DFT results

La2Cs2SSe3 in No. 156 / PET-MAD-S 1.6 (machine-learned potential) (remark: without LO-TO splitting) / highest zone-center phonon frequency: 237 cm-1
Zr4InGeN2 in P-6m2 / PET-OMat-S (machine-learned potential) / volume: 16.8 Å³/atom
SnThRbCsS4 in No. 10 / r2SCAN+SOC / mean electron effective mass: 0.74 m_e
K3CsCl4 in No. 65 / HSE06 hybrid DFT / volume: 34.9 Å³/atom
Cd2Ti in No. 191 / DFT-LDA / density of states within about 0.2 eV of the Fermi level: 0.923 states/eV per atom / mean Fermi velocity: 2.994 10⁵ m/s / shear modulus (Hill average): 51.39 GPa / Young's modulus (Hill average): 133.2 GPa / elastic constant C11: 197.3 GPa / elastic constant C12: 90.86 GPa
ThLi2K2S4 in No. 12 / SevenNet-l3i5 (machine-learned potential) / lowest optical phonon at the zone centre (negative if imaginary): 58.70 cm⁻¹
Sc2MgC in No. 166, on the lattice of MgSc2O / DFT (PBEsol) / density of states within about 0.2 eV of the Fermi level: 0.807 states/eV per atom / mean Fermi velocity: 2.532 10⁵ m/s / Drude plasma energy (mean over directions): 3.191 eV / Drude plasma energy (in the basal plane): 3.796 eV / Drude plasma energy (along c): 1.310 eV / resistivity times mean free path, ρλ (mean over directions): 14.61 10⁻¹⁶ Ω m²
BiScKCsSe4 in No. 10 / r2SCAN+D3(BJ) (remark: without LO-TO splitting) / highest zone-center phonon frequency: 237 cm-1